r2SCAN predicts that In2Al4N3As3 (space group P3m1) (shear strain of +4.5% between the [0001] and [1-100] directions) has a N(E) within ~0.4 eV of E_F of 0.070 states/eV per atom, an E_strained − E_unstrained of 4.064 meV/atom and a shear stress of 1.633 GPa. vdW-DF-cx gives Sc6Zn6SnPb2 (space group C2/m) a N(E) within ~0.4 eV of E_F of 0.740 states/eV per atom. BEEF-vdW predicts that Sc2GeTe (space group P63/mmc) has a N(E) within ~0.4 eV of E_F of 0.272 states/eV per atom. HISS gives MnFe3B4 (space group Pmm2) a N(E) within ~0.4 eV of E_F of 0.205 states/eV per atom, a spin polarisation of the electronic states near the Fermi level of -10.08 % and a max. atomic spin moment m_s of 3.159 μB. HSE06 predicts that Hf6Co4Cu5Au (space group Amm2) (under 16 GPa pressure) has a N(E) within ~0.4 eV of E_F of 0.398 states/eV per atom. r²SCAN+SOC gives Pd2AuCuSn4 (space group P312) a N(E) within ~0.4 eV of E_F of 0.350 states/eV per atom and an E − E(P-3m1 ordering) of 10.19 meV/atom. HSEsol gives La2NiSb (space group Pnma) (under uniaxial strain of -1% in the [001] direction) a N(E) within ~0.4 eV of E_F of 0.585 states/eV per atom, an E_strained − E_unstrained of 0.431 meV/atom and a uniaxial stress (tension positive) of -0.545 GPa. PBEsol predicts that Sn3Bi2Se3Te3 (space group C2/m) (+3% (010) biaxial strain, out-of-plane dimension fixed) has a N(E) within ~0.4 eV of E_F of 0.322 states/eV per atom, an E_strained − E_unstrained of 17.70 meV/atom and a mean biaxial stress (tension positive) of 2.946 GPa. HSE06 predicts that Y3MnAl3SiGe (space group P-6) (AFM, alternating (10-11) planes) has a N(E) within ~0.4 eV of E_F of 0.261 states/eV per atom and a max. atomic spin moment m_s of 3.704 μB. GFN1-xTB (tight binding) gives Nb2MoWS6Se2 (space group P1) (-2% isotropic strain within the (001) plane) a N(E) within ~0.4 eV of E_F of 0.560 states/eV per atom, an E_strained − E_unstrained of 4.180 meV/atom and a mean biaxial stress (tension positive) of -2.673 GPa. r2SCAN predicts that Cr4Fe2AlGa (space group Pmmn) (-3% (010) biaxial strain, out-of-plane dimension fixed) has a N(E) within ~0.4 eV of E_F of 0.661 states/eV per atom and a mean biaxial stress (tension positive) of -20.72 GPa. BEEF-vdW gives Fe4Pd4Ni5 (space group I4/m) a N(E) within ~0.4 eV of E_F of 0.852 states/eV per atom, a spin polarisation of the electronic states near the Fermi level of -65.00 % and a max. atomic spin moment m_s of 2.937 μB. LAK predicts that Ta4MoRuC2N4 (space group Cm) (+1.5% (001) biaxial strain, out-of-plane dimension fixed) has a N(E) within ~0.4 eV of E_F of 0.394 states/eV per atom. r2SCAN predicts that Ca4FeNi2C5 (space group C2/m) (-3% isotropic strain within the (001) plane) (remark: not the ground state) has a N(E) within ~0.4 eV of E_F of 0.305 states/eV per atom, a spin polarisation of the electronic states near the Fermi level of -39.17 % and a max. atomic spin moment m_s of 2.104 μB. r2SCAN predicts that NbSi7C8 (space group P3m1) has a N(E) within ~0.4 eV of E_F of 0.116 states/eV per atom. AM05 predicts that InSnBi (space group Pnma) (+1% biaxial strain in the (010) plane) has a N(E) within ~0.4 eV of E_F of 0.543 states/eV per atom.